Simulation summary

Calculations on Na3Cr2SbS6 (C2/m) with r²SCAN yield an electron effective mass of 1.60 mₑ. Calculations on BaPb2IF5 (P4/nmm) with r²SCAN yield an electron effective mass of 0.46 mₑ. With r2SCAN+U, we obtain for AgFeGe2O6 (C2/c) an electron effective mass of 28.00 mₑ. With r²SCAN, we obtain for Lu3O4Br (Cmcm) an electron effective mass of 0.38 mₑ.